Simulation summary

β-Ga2O3 [#12], Nb_Ga, charge +1, spin 1/2, on the Ga site with 6 O at a mean 2.00 Å, about Cs symmetry, nucleus: Nb with 6 O at 1.97 to 2.14 Å, part of the defect and with the most spin by PBEsol on HSE06 geometries (remark: transition-metal guests' couplings missed their lab check; much of the isotropic part may be the PAW potential's error; the PAW potential put a test molecule's isotropic part far off; the orbital term is left out, and may be large) → A_iso(⁹³Nb) -7.91 MHz